Simulation summary

PBEsol run on monoclinic CsPdCl3 (C2/m, No. 12) finished: static permittivity = 6.0
r²SCAN run on B3As2Sb (P-4m2) finished: lowest optical phonon at the zone centre (negative if imaginary) = 95.85 cm⁻¹
r²SCAN run on orthorhombic Mo3WN2 (Pmm2, No. 25), -1% uniaxial strain along [001] finished: longest distance from N to its first shell of neighbours = 2.224 Å, mean transverse strain = 0.276 %
SevenNet-l3i5 (machine-learned potential) run on cubic YZrZn2 (Fm-3m, No. 225) (remark: without LO-TO splitting) finished: top optical phonon = 168 cm⁻¹
PBEsol+D3 run on monoclinic AgGaSeTe (Cc, No. 9) finished: energy of formation = -0.27 eV per atom
GW (G₀W₀@PBE) run on monoclinic KAgZn3S2O2 (Cm, No. 8) finished: computed band gap = 1.65 eV
optB86b-vdW run on orthorhombic BaCa3ZnAg (Imm2, No. 44) (remark: doubtful: it includes the strain energy of another functional's geometry) finished: energy of mixing from BaCa3Zn2 and BaCa3Ag2 in the P4mm structure = 5.228 meV/atom
N12 run on LaAg2Zn (R-3m), on the lattice of SrAg2Zn finished: density of states within about 0.2 eV of the Fermi level = 0.873 states/eV per atom, mean Fermi velocity = 3.824 10⁵ m/s